ordered Cd₀.₇₅Hg₀.₂₅S₀.₇₅Te₀.₂₅ (R3m) by LC-ωPBE => bulk modulus 65 GPa
Sr₃GeO (Imma) by GGA-PBEsol => bulk modulus 50 GPa
Pt₄Zn₆LiAu (I4/mmm) by GGA-PBEsol => bulk modulus 152 GPa
ordered Rb₀.₅K₀.₅AsF₄ (C2) by SevenNet-l3i5 (machine-learned potential) => bulk modulus 11 GPa